compound & symmetry & case & method & remark & result \\
\hline
zinc-blende GaAs & F-43m & C on As's site next to Cu on Ga's site & HSE06 hybrid DFT & C_As–Cu_Ga(0) may not be converged & ε(0/−1) − E$_{v}$ 0.12 eV; E$_{c}$ − ε(0/−1) 1.23 eV \\
AgCu2PS4 & Pmn21 & (120) surface, ending in CuS over Ag, S and 2 S, from the bulk band edges & HSE06 hybrid DFT & - & VBM depth below vacuum 5.78 eV \\
Hf0.938Cr0.062O2 & P21/c & random alloy & r2SCAN meta-GGA & - & average Hf–O nearest-neighbor distance 2.14 Å; average Cr–O nearest-neighbor distance 2.05 Å \\
CuBO$_{2}$ & I$\bar{4}$2d, no. 122 & point defect $\mathrm{Vac_{Cu}}$, growth conditions giving the lowest defect formation energy & r²SCAN with HSE06 band edges & further charges may be stable; Its formation energy is below zero at every Fermi level, so either the crystal takes up this defect in bulk, or a competing phase that would limit it isn't listed & formation energy E$_{f}$ of the defect with charge 0 for a Fermi level at the top of the valence band -1.13 eV; formation energy E$_{f}$ of the defect with charge -1 for a Fermi level at the top of the valence band -0.02 eV \\
GaSr$_{2}$BaO$_{4}$F & I4/mcm, no. 140 & neutral point defect $\mathrm{Vac_{Ba}}$, barium chemical potential at its upper limit & r2SCAN meta-GGA & - & total moment difference (final − initial) 0.0 Bohr magnetons \\
Au$_{3}$Y$_{3}$Sb$_{4}$ & I$\bar{4}$3d, no. 220 & point defect $\mathrm{Y_{i}}$, growth conditions giving the lowest defect formation energy & r²SCAN with HSE06 band edges & - & formation energy E$_{f}$ of the defect with charge +3 for a Fermi level at the top of the valence band 3.01 eV; formation energy E$_{f}$ of the defect with charge +2 for a Fermi level at the top of the valence band 3.75 eV; formation energy E$_{f}$ of the defect with charge +1 for a Fermi level at the top of the valence band 4.55 eV; formation energy E$_{f}$ of the defect with charge 0 for a Fermi level at the top of the valence band 5.46 eV \\
brownmillerite barium indate & - & point defect $\mathrm{Ba_{In}}$, Wyckoff site 4b, x = 0.25, y = 0.56, z = 0.03 & r²SCAN with HSE06 band edges & further charges may be stable & number of unpaired electrons per defect of charge 0 1; number of unpaired electrons per defect of charge -1 0.00 \\
(0001)-oriented β-calcium nitride surface & - & N-terminated, with 3 Ca beneath, from the bulk band edges & r2SCAN meta-GGA & - & VBM depth below vacuum 2.72 eV \\
RhF3 & R-3c & (10-11) surface, ending in half a plane of Rh over F, from the bulk band edges & HSE06 hybrid DFT & - & E$_{vac}$ − E$_{CBM}$ 4.50 eV \\
SnHgYb & P6$_{3}$mc, no. 186 & neutral point defect $\mathrm{Vac_{Yb}}$, ytterbium chemical potential at its upper limit & r2SCAN meta-GGA & - & defect formation energy 1.66 eV \\
Ca$_{5}$Si$_{2}$N$_{6}$ & C2/m, no. 12 & point defect $\mathrm{S_{N}}$, atomic position 4i: 0.36, 0, 0.07 & r²SCAN with HSE06 band edges & - & ε(+1/−1) − E$_{v}$ 2.44 eV; E$_{c}$ − ε(+1/−1) 1.29 eV \\
M'-LuTaO4 & P2/c & Cl on O's site, site 4g at 0.25 0.08 0.59 & HSE06 hybrid DFT & further charges may be stable & ε(+1/0) − E$_{v}$ 4.79 eV; E$_{c}$ − ε(+1/0) 0.96 eV \\